DFT results

With r2SCAN + spin-orbit coupling, we obtain for C5H8N4OS (space group P21/c, #14) an energy separation of the spin-split valence bands of 0.00 meV, a VB spin-splitting coefficient α of 0.00 eV Å, a SOC-induced conduction-band spin splitting of 0.00 meV and a conduction-band spin-splitting coefficient α of 0.00 eV Å.